transition-state theory on r2SCAN+rVV10 run on amorphous SiO2 with 4.1 OH/nm², tetrakis(ethylmethylamido)hafnium adsorbed on a full inhibitor layer of butylphosphonic acid (bound by BuPO3H2 + OH* → PC4H10O3* + H2O; 3.4 per nm²), less one molecule per cell,, 1.45 nm² cell (remark: not checked against measurements; one patch of a glass that a learned potential made; the slab has a lower form; with estimated vibrations) finished: Arrhenius activation energy of molecular desorption (250 °C) = 1.50 eV, log10 of the prefactor of molecular desorption in s⁻¹ (250 °C) = 24.8, log10 of the rate constant of molecular desorption in s⁻¹ (150 °C) = 6.9, log10 of the rate constant of molecular desorption in s⁻¹ (250 °C) = 10.4, log10 of the rate constant of molecular desorption in s⁻¹ (350 °C) = 12.7